r2SCAN+rVV10 predicts that the (01-11) surface of LaO (lanthanum monoxide) (space group P-3m1, no. 164) has a surface energy γ of 0.68 J m-2.
r2SCAN+rVV10 gives Bi7RuO8(NO3)8 (space group P2) a modulus of rigidity of 32 GPa and an E-modulus of 82 GPa.
r2SCAN+rVV10 predicts that Mg8SbTe6I (space group Pmn21) has a density ρ of 3.70 g/cm3, a ΔE vs. competing phases of 38 meV per atom and a cohesive energy of 3.04 eV per atom.
HSE predicts that Tl2Ca11Ge17O48 (space group P1, no. 1) has a calculated E_gap of 3.39 eV.
GGA-PBEsol gives MgFe (space group P6/mmm, no. 191) a density ρ of 4.13 g/cm3, a ΔE vs. competing phases of 482 meV per atom and a DOS at EF of 0.99 per eV per atom.
r2SCAN+U gives Co5MnAu6O12 (space group C2/m, no. 12) a density ρ of 10.64 g/cm3 and a ΔE vs. competing phases of 23 meV per atom.
r2SCAN+rVV10 gives the neutral Cu vacancy in Cu2MoTe4 (space group I-42m, no. 121) (under copper-rich conditions) a ΔEf of 1.07 eV.
HSE gives Li8Co7IrC32O32 (space group P-43m) a calculated E_gap of 4.86 eV.
r2SCAN+rVV10 predicts that the (001) surface of TaO(BO3) (space group Imma, no. 74) has a surface energy γ of 0.67 J m-2.
r²SCAN predicts that LaIn3(BO3)4 (space group R32, no. 155) has a total magnetic moment per atom of 0.00 μB per atom.
r2SCAN+rVV10 gives a (321)-oriented Ta3Ru8Al3Sn2 surface (space group Pm-3m, no. 221) a surface energy γ of 3.02 J m-2.
r2SCAN+rVV10 gives Al2VTe4 (space group P-3m1, no. 164) a modulus of rigidity of 17 GPa and an E-modulus of 44 GPa.
GGA-PBEsol predicts that Lu5W2N5 (space group I4/mmm, no. 139) (compare: mixture) has a PBEsol equilibrium volume of 13.52 Å³ per atom and an E_f (PBEsol) of -1.548 eV per atom.
the study of a defect (r2SCAN, against HSE06's band edges, with one trapped carrier's self-interaction removed) gives Na at the Zn position in AgZn2InS4 (space group Pmn21, no. 31) a defect formation energy for a midgap Fermi level, minimized over the allowed atomic chemical potentials of 0.61 eV.
r²SCAN gives a (112)-oriented Au7Zn surface (space group I4/mmm, no. 139) (remark: perhaps lowered by a distortion) a surface energy γ of 0.92 J m-2.
r²SCAN predicts that CsLi17Nb18O36 (space group P-3m1, no. 164) has a ΔHf of -2.56 eV per atom.